{"formula": "α-gallium sesquioxide", "sg": "R-3c, No. 167", "case": "Zn_i defect, charge state +2, free-carrier scattering neglected, defect concentration 1 × 10²⁰ cm⁻³", "xc": "r²SCAN + T-matrix and Boltzmann transport", "remark": "this method missed its lab check on dopants that give free carriers; the defect's scattering is probably a little low", "in-plane (⊥ c) lattice thermal conductivity at room temperature [W m-1 K-1]": 12.9, "c-axis lattice thermal conductivity κL at room temperature [W m-1 K-1]": 13.7}
{"formula": "monoclinic HfO2", "sg": "P21/c", "case": "Mg on Hf's site, charge +1, 1 unpaired electron, no free-carrier scattering, averaged over directions", "xc": "HSE06 (partly with r²SCAN force constants) + T-matrix and Boltzmann transport", "remark": "the same calculation in r2SCAN missed its lab check on dopants that give free carriers; the defect's scattering is probably a little low; leaves out scattering by the defect's spin or reorientation; the host's anharmonic force constants fit less well than usual", "kL (300 K, defect conc. 1e17 cm⁻³) [W m-1 K-1]": 13.0, "lattice thermal conductivity at room temperature for a defect concentration of 1 × 10¹⁸ cm⁻³ [W m-1 K-1]": 13.0, "phonon contribution to the thermal conductivity at room temperature with 1 × 10¹⁹ defects per cm³ [W m-1 K-1]": 12.4, "300 K lattice thermal conductivity at a defect density of 1E20 cm-3 [W m-1 K-1]": 9.17, "lattice thermal conductivity κL (300 K, 1e21 defects/cm³) [W m-1 K-1]": 4.24}
{"formula": "wurtzite zinc oxide", "sg": "#186", "case": "K replacing Zn, N_defect = 1e20 cm^-3, charge state -1, free-carrier scattering omitted", "xc": "r²SCAN + T-matrix and Boltzmann transport", "remark": "this method missed its lab check on dopants that give free carriers; the defect's scattering is probably a little low", "in-plane (⊥ c) lattice thermal conductivity at room temperature [W m-1 K-1]": 29.1, "c-axis lattice thermal conductivity κL at room temperature [W m-1 K-1]": 32.7}
{"formula": "zinc-blende indium monoarsenide", "sg": "F-43m, No. 216", "case": "Mg_i defect, charge state +2, free-carrier scattering neglected, defect concentration 1 × 10²⁰ cm⁻³", "xc": "r²SCAN + T-matrix and Boltzmann transport", "remark": "this method missed its lab check on dopants that give free carriers; the defect's scattering is probably a little low; the host's gap nearly or wholly closes in this functional", "phonon thermal conductivity at room temperature including only the defect's force-constant perturbation and not its mass [W m-1 K-1]": 17.0}